| formula | case | method | remark | (+1/-1) charge transition level above the a-La2O3 VBM [eV] | (0/-1) charge transition level above the a-La2O3 VBM [eV] |
|---|---|---|---|---|---|
| near-interfacial V_O in an amorphous La2O3/SiO2 bilayer, both layers amorphous | d_int = 6.1 Å (in a-La2O3, from interface #1) | TASK | one site in one model; includes a wider rearrangement of the stack; the same calculation in HSE06 missed its lab check | 3.76 | 3.48 |